At the Boltzmann equation in PET-MAD, on a structure that the potential relaxed and DFT didn't level, MgCd7O8 in P3m1 (temperature: 300) shows a τ_4ph⁻¹/τ_tot⁻¹ for heat-carrying phonons at room temperature (machine-learned potential, Boltzmann equation) of 15.0 %, a phonon mean free path at 50% cumulative lattice thermal conductivity at room temperature (BTE, machine-learning potential) of 21.1 nm, a phonon thermal conductivity along a at room temperature from the BTE with MLIP force constants of 4.47 W/mK, a MLIP-based phonon thermal conductivity in the b direction at room temperature from Boltzmann transport theory of 4.47 W/mK and a lattice thermal conductivity along [001] at room temperature obtained by solving the BTE with MLIP force constants of 7.62 W/mK.